Calculated properties

phenol adsorbed on Ru(0001), with a full layer of H in fcc hollows, coverage 0.99 per nm², intact
functional: r2SCAN+rVV10
shortest nonbonded distance from adsorbate O to surface Ru: 3.49 Å